HSE06 on r2SCAN geometries run on InGaZnO₄ (amorphous, quench rate = 270 K/ps), O atom (bonded to 1 In, 1 Ga and 1 Zn at 1.81 to 2.12 Å), defect-free, melt-quenched sample 2 (remark: such values missed their lab check; a learned potential made the glass) finished: ¹⁷O C_Q = 5.49 MHz
PBEsol + Landauer transport run on Mo at the Σ5 [001] symmetric tilt grain boundary with (310) boundary plane in fcc Cu, substituted for Cu, areal solute concentration 4.95 atoms/nm² (remark: the same calculation in r2SCAN missed its lab check on pure metals' clean boundaries; what a magnetic solute adds depends strongly on the functional; the functionals differ on the solute's moment; may not be converged; its magnetic state is unsure) finished: solute contribution to the specific grain boundary resistance = 0.743 fΩ m², Sharvin-corrected specific resistance = 0.894 fΩ m², mean reflection coefficient for electrons = 50.6 %, area-normalised Landauer conductance, G/A = 0.5663 ×10¹⁵ S/m²
r2SCAN with semicore states run on amorphous Ga-Zn mixed oxide with a molar Ga-to-Zn ratio of 1:5, O atom (bonded to 1 Ga and 2 Zn at 1.84 to 1.98 Å), defect-free, melt-quenched sample 2 (remark: such values missed their lab check; a learned potential made the glass) finished: ¹⁷O C_Q = 4.10 MHz
rev-vdW-DF2 run on reaction NH₂* → NH* + H* on Ru(0001) precovered with 5.9 NH per nm², simulation cell of 1.02 nm² in the surface plane (remark: counts from the reactant's rearranged layer) finished: N-H separation at the saddle point for the dissociating bond = 1.45 Å, magnitude of the imaginary vibrational wavenumber at the saddle point, slab kept rigid = 1113 cm⁻¹, total net Bader charge of the adsorbed species in the TS geometry = -0.53 e, zero-point energy correction to the forward activation energy = -0.18 eV
RPBE run on C substituting for Si at the (113) twin boundary in C54 TiSi2, one solute atom per 0.72 nm², with a the shortest axis and c the longest (remark: not checked against measurements; the solute relaxes over 1 Å off that site) finished: impurity segregation energy at the most favourable site with respect to a substitutional lattice site in bulk TiSi₂ (negative = exothermic) = -1.64 eV
DFT-HSE06 run on a vacancy of W in free-standing monolayer WSe2 (2H) under 4% biaxial tension finished: favoured charge state q for EF in the middle of the gap = 0.00 e, highest stable charge state = 0.00 e, most negative stable charge state = -1 e
DFT-PBEsol run on substitutional Ru on the Al site at the Σ5 (210)[001] symmetric tilt grain boundary in L1₂-ordered Al₃Sc, one segregated atom for every 1.12 nm² of boundary (remark: not checked against measurements) finished: Rice-Wang change in work of separation per solute atom, solute at its most stable site on either fracture surface (negative if embrittling) = 0.80 eV
LC-ωPBE-D3(BJ)/SMD//B3LYP-D4 run on the aqueous cleavage of the Ge-H bond of Ge(GeH3)F2-H (a cluster model of germanium) by HF, 3 further explicit waters, etchant at 1 mol/L, associative path (remark: this method missed its lab check; ωB97M-V's barriers for Ge and SiGe are far above those from measured etch rates) finished: overall free-energy barrier ΔG‡ (25 °C, largest climb from the reactants or any earlier minimum) = 124.4 kJ mol⁻¹, log10 of the Eyring rate constant per bond (s⁻¹) at 25 °C and 1 M etchant = -9.0